Computed values

Within r2SCAN, IrZn$_{4}$ (space group C2/c) is found to have a density of states at the Fermi level with spin-orbit coupling of 0.33 per eV per atom and a cohesive energy with SOC of 2.70 eV per atom.